{"formula": "SnS", "sg": "P212121", "case": "(010) surface, 14.8 Å film", "experimental value": "SnS (Pnma): electron affinity = 3.65 eV (single crystal, 300 K, XPS and IPES)", "xc": "r2SCAN meta-GGA", "electron affinity [eV]": 3.84}
{"formula": "Ti2Ir6B", "sg": "Fm-3m", "case": "Sc substituting for Ti, 1 in 8", "xc": "MACE-MPA-0 (machine-learned potential)", "substitution energy [eV]": -0.34}
{"formula": "CeMnNi4", "sg": "#216", "xc": "DFT (PBEsol)", "density of states within about 0.4 eV of the Fermi level [states/eV per atom]": 1.007, "spin polarisation near the Fermi level [%]": -37.08, "largest spin moment on one atom [μB]": 3.794}
{"formula": "NaMgLaTeO6", "sg": "P21/m", "case": "Li substituting for Na, 1 in 4", "xc": "HSE06 hybrid DFT", "theoretical widest gap near the Fermi level [eV]": 4.551, "theoretical gap between filled and empty levels [eV]": 4.551}
{"formula": "ScHfRhCo", "sg": "F-43m", "case": "(110) surface, 8.9 Å film", "xc": "r2SCAN meta-GGA", "mean distance to the nearest neighbour [Å]": 2.671, "distance between the film's outermost nuclei [Å]": 7.037, "shortest distance between two atoms [Å]": 2.606}
{"formula": "Y2IrPdC", "sg": "P4/mmm", "case": "Lu substituting for Y, 1 in 12", "xc": "r2SCAN meta-GGA", "substitution energy [eV]": 0.04}
{"formula": "ScRh2Si2", "sg": "#139", "case": "(100) surface, 7.9 Å slab", "xc": "MGGAC", "work function [eV]": 4.54}
{"formula": "Na2MnSnBr6", "sg": "#146", "case": "neutral Na on the Sn site, relative to the pure elements, supercell of 40 atoms", "xc": "MS1", "remark": "doubtful: it includes the strain energy of another functional's geometry", "formation energy [eV]": -1.50}
{"formula": "LiSr2SiO4F", "sg": "#11", "case": "Zn at the Li position, substituted fraction x = 1/4", "xc": "r²SCAN+D3(BJ)", "substitution energy [eV]": 4.42}
{"formula": "Mg4Ag3Sn", "sg": "R-3m", "case": "neutral Sn vacancy, 32-atom cell, from the pure elements", "xc": "DFT-LDA", "remark": "doubtful: it includes the strain energy of another functional's geometry", "formation energy [eV]": 0.57}
{"formula": "Co3Ni4", "sg": "#139", "xc": "vdW-DF", "remark": "doubtful: it includes the strain energy of another functional's geometry", "formation energy [eV/atom]": 0.02}
{"formula": "YCuP", "case": "(11-20) film, about 8 Å thick (on the ordered crystal's own axes), with Co for the outermost Cu", "xc": "r2SCAN meta-GGA", "remark": "doubtful", "work function [eV]": 3.62}
{"formula": "perovskite bismuth indate", "sg": "#33", "case": "(010) surface, 11.3 Å slab", "xc": "DFT (PBEsol)", "surface energy [J/m2]": 0.90}
{"formula": "In5AlP2As4", "sg": "P3m1", "case": "neutral As vacancy (site 4 of 4), 48-atom cell, from the pure elements", "xc": "r2SCAN meta-GGA", "remark": "doubtful", "formation energy [eV]": 2.93}
{"formula": "CrP2 (chromium diphosphide)", "sg": "#12", "case": "(100) surface, 7.1 Å slab", "xc": "DFT-LDA", "density of states within about 0.2 eV of the Fermi level [states/eV per atom]": 0.585}
{"formula": "SrAg2Si2", "sg": "I4/mmm", "case": "neutral Si vacancy, 25-atom cell", "xc": "DFT-LDA", "density of states within about 0.4 eV of the Fermi level [states/eV per atom]": 0.353}
{"formula": "Mn2SeSO8", "sg": "#38", "xc": "SevenNet-l3i5 (machine-learned potential)", "volume [Å³/atom]": 13.3}
{"formula": "Mo2Al2B7C", "sg": "#42", "case": "near configuration", "xc": "r2SCAN meta-GGA", "density of states within about 0.4 eV of the Fermi level [states/eV per atom]": 0.257, "interaction energy of the pair (negative for attraction) [eV]": 0.596}
{"formula": "Ga2PAs", "sg": "P21/m", "case": "neutral As vacancy, 32-atom cell, from the pure elements", "xc": "r2SCAN meta-GGA", "formation energy [eV]": 2.74}
{"formula": "YSc3Al4N8", "sg": "#8", "xc": "DSH", "theoretical widest gap near the Fermi level [eV]": 2.369, "theoretical gap between filled and empty levels [eV]": 2.369}
{"formula": "K3Na2I5", "sg": "#71", "case": "(010) surface, 6.8 Å slab", "xc": "r²SCAN+D3(BJ)-ATM", "surface energy [J/m2]": 0.16}
{"formula": "SrPbSe2", "sg": "#123", "xc": "HSE06 hybrid DFT", "lattice constant a [Å]": 4.400, "lattice constant c [Å]": 6.210, "density [g/cm³]": 6.253, "mean distance to the nearest neighbour [Å]": 3.105, "shortest distance between two atoms [Å]": 3.105}
{"formula": "Hf2Ge", "sg": "I4/mcm", "case": "Cd substituting for Ge, 1 in 8", "xc": "HSEsol", "density of states within about 0.4 eV of the Fermi level [states/eV per atom]": 0.412}
{"formula": "MgCdZnS3", "sg": "Cm", "case": "neutral H interstitial, 36-atom cell", "xc": "r2SCAN meta-GGA", "largest shift of a host atom [Å]": 0.641}
{"formula": "CdZn2SeTe2", "sg": "#119", "case": "(100) surface, 10.7 Å slab", "xc": "r²SCAN+D4", "surface energy [J/m2]": 0.38}
{"formula": "RuNi2Cu2", "sg": "R-3m", "case": "(11-20) surface, 7.7 Å film", "xc": "WC", "remark": "doubtful: it includes the strain energy of another functional's geometry", "surface energy [J/m2]": 2.68}
{"formula": "KScSeTe", "sg": "#160", "case": "(11-20) surface, 4.1 Å slab", "xc": "HSE06 hybrid DFT", "ionization potential [eV]": 5.52}
{"formula": "ZrCoSi", "sg": "#11", "case": "As at the Si position (next to 3 Co and 6 Zr), substituted fraction x = 1/12", "xc": "HSE06 hybrid DFT", "remark": "doubtful: the average over energy may be far from the value at the Fermi level itself, and can even change the other way", "density of states within about 0.4 eV of the Fermi level [states/eV per atom]": 0.485}
{"formula": "SrPt2CuGa", "sg": "#119", "case": "(100) surface, 8.3 Å slab", "xc": "PBEsol+SOC", "surface energy [J/m2]": 1.17}
{"formula": "BaSrCo4O6", "sg": "#12", "xc": "r2SCAN meta-GGA", "mean distance from Sr to its 8 nearest neighbours [Å]": 2.688, "mean distance from Ba to its 8 nearest neighbours [Å]": 2.783}
{"formula": "ScSbSe2Te", "sg": "#8", "xc": "N12", "remark": "doubtful: it includes the strain energy of another functional's geometry", "formation energy [eV/atom]": -0.81}
{"formula": "V3Rh7", "sg": "#12", "xc": "vdW-DF3-opt2", "remark": "doubtful: it includes the strain energy of another functional's geometry", "formation energy [eV/atom]": -0.38}